## the reaction EtCpH* → (EtCp)* + H* on Ni(111), EtCpH: 1-ethylcyclopentadiene
rev-vdW-DF2 results
dTS(C-H), breaking bond: 1.42 Å
modulus of the imaginary harmonic frequency of the transition structure on a rigid slab: 834 cm^-1
net QTAIM charge on the adsorbate in the transition state: -0.34 e
ZPE correction to Ea,fwd: -0.13 eV

## decomposition of chemisorbed or physisorbed CHCHCHC to surface-bound CCHCHC and H on N/Ti-terminated TiN(100)
rev-vdW-DF2 results
dTS(C-H), breaking bond: 1.76 Å
modulus of the imaginary harmonic frequency of the transition structure on a rigid slab: 703 cm^-1
net QTAIM charge on the adsorbate in the transition state: -0.71 e
ZPE correction to Ea,fwd: -0.15 eV

## reaction CCHCH₂CCCH₂CHC* + O* → CCHCH₂CCCHCHC* + OH* on the Rh(211) surface
rev-vdW-DF2 results
dTS(C-H), breaking bond: 1.36 Å
hydrogen-oxygen distance in the activated complex (bond being formed): 1.27 Å
modulus of the imaginary harmonic frequency of the transition structure on a rigid slab: 1371 cm^-1
net QTAIM charge on the adsorbate in the transition state: -1.52 e
ZPE correction to Ea,fwd: -0.12 eV

## reaction CH₂CO* + O* → CHCO* + OH* on the Ru(101̄1) surface
rev-vdW-DF2 results
dTS(C-H), breaking bond: 1.40 Å
hydrogen-oxygen distance in the activated complex (bond being formed): 1.32 Å
modulus of the imaginary harmonic frequency of the transition structure on a rigid slab: 1563 cm^-1
net QTAIM charge on the adsorbate in the transition state: -1.39 e
ZPE correction to Ea,fwd: -0.19 eV

## reaction Ir(cod)* → Ir(cyclo[CCH2CH2CHCHCH2CH2CH])* + H* on Ir(211), cod: 1,5-cyclooctadiene
rev-vdW-DF2 results
dTS(C-H), breaking bond: 1.43 Å
modulus of the imaginary harmonic frequency of the transition structure on a rigid slab: 750 cm^-1
net QTAIM charge on the adsorbate in the transition state: 0.18 e
ZPE correction to Ea,fwd: -0.14 eV

## the reaction CH3O* → HCHO* + H* on Co/Si-terminated CoSi2(110)
rev-vdW-DF2 results
remark: the barrier may be too low, as DFT didn't follow the whole path
dTS(C-H), breaking bond: 1.69 Å
modulus of the imaginary harmonic frequency of the transition structure on a rigid slab: 405 cm^-1
net QTAIM charge on the adsorbate in the transition state: -1.17 e
ZPE correction to Ea,fwd: -0.15 eV

## CCHO* → CCO* + H* on Mo(111)
rev-vdW-DF2 results
dTS(C-H), breaking bond: 1.49 Å
modulus of the imaginary harmonic frequency of the transition structure on a rigid slab: 695 cm^-1
net QTAIM charge on the adsorbate in the transition state: -1.83 e
ZPE correction to Ea,fwd: -0.14 eV

## splitting of chemisorbed CCHCHCHCHC into adsorbed CCHCHCCHC and a hydrogen adatom on Si-terminated C54-type TiSi₂(111)
rev-vdW-DF2 results
remark: the surface itself rearranges; the barrier may be far too high, as the path may not begin at the reactant's lowest pose
dTS(C-H), breaking bond: 1.54 Å
modulus of the imaginary harmonic frequency of the transition structure on a rigid slab: 974 cm^-1
net QTAIM charge on the adsorbate in the transition state: -3.97 e
ZPE correction to Ea,fwd: -0.15 eV

## decomposition of chemisorbed or physisorbed CH₃CH₂CH₃ to surface-bound CH₃CH₂CH₂ and H on Al/Sc-terminated Al₃Sc(111)
rev-vdW-DF2 results
dTS(C-H), breaking bond: 1.77 Å
modulus of the imaginary harmonic frequency of the transition structure on a rigid slab: 570 cm^-1
net QTAIM charge on the adsorbate in the transition state: -0.91 e
ZPE correction to Ea,fwd: -0.22 eV

## CH₃CH₂CH₃* ⟶ CH₃CH₂CH₂* + H* dissociation on the mixed Ru/Si-terminated (110) facet of RuSi (CsCl type)
rev-vdW-DF2 results
dTS(C-H), breaking bond: 1.76 Å
modulus of the imaginary harmonic frequency of the transition structure on a rigid slab: 565 cm^-1
net QTAIM charge on the adsorbate in the transition state: -0.21 e
ZPE correction to Ea,fwd: -0.13 eV

## reaction dmap* → CH3N(CH3)CH2C(CH3)O* + H* on Ni/Si-terminated NiSi(111), dmap: 1-dimethylamino-2-propoxide
rev-vdW-DF2 results
dTS(C-H), breaking bond: 1.64 Å
modulus of the imaginary harmonic frequency of the transition structure on a rigid slab: 918 cm^-1
net QTAIM charge on the adsorbate in the transition state: -0.99 e
ZPE correction to Ea,fwd: -0.17 eV

## the reaction cyclo[CCCHCHCH]* → cyclo[CCCCHCH]* + H* on Al-terminated RuAl(100)
rev-vdW-DF2 results
dTS(C-H), breaking bond: 1.59 Å
modulus of the imaginary harmonic frequency of the transition structure on a rigid slab: 1322 cm^-1
net QTAIM charge on the adsorbate in the transition state: -2.76 e
ZPE correction to Ea,fwd: -0.19 eV

## CH₃CH(ads) → CH₃C(ads) + H(ads) on Si-terminated NiSi₂(111)
rev-vdW-DF2 results
dTS(C-H), breaking bond: 1.86 Å
modulus of the imaginary harmonic frequency of the transition structure on a rigid slab: 819 cm^-1
net QTAIM charge on the adsorbate in the transition state: -1.32 e
ZPE correction to Ea,fwd: -0.16 eV

## CH₃CH₂CH₂* → CH₃CH₂CH* + H* on Pt(111)
rev-vdW-DF2 results
dTS(C-H), breaking bond: 1.50 Å
modulus of the imaginary harmonic frequency of the transition structure on a rigid slab: 692 cm^-1
net QTAIM charge on the adsorbate in the transition state: 0.10 e
ZPE correction to Ea,fwd: -0.12 eV

## splitting of chemisorbed CH₃C(CH₂)NCCH₃ into adsorbed CH₃CNC(CH₂)CH₂ and a hydrogen adatom on Al-terminated θ-CuAl₂(001)
rev-vdW-DF2 results
dTS(C-H), breaking bond: 1.79 Å
modulus of the imaginary harmonic frequency of the transition structure on a rigid slab: 840 cm^-1
net QTAIM charge on the adsorbate in the transition state: -2.93 e
ZPE correction to Ea,fwd: -0.20 eV

## decomposition of chemisorbed or physisorbed HCN to surface-bound CN and H on Al/Ni-terminated NiAl(110)
rev-vdW-DF2 results
dTS(C-H), breaking bond: 1.45 Å
modulus of the imaginary harmonic frequency of the transition structure on a rigid slab: 716 cm^-1
net QTAIM charge on the adsorbate in the transition state: -1.49 e
ZPE correction to Ea,fwd: -0.14 eV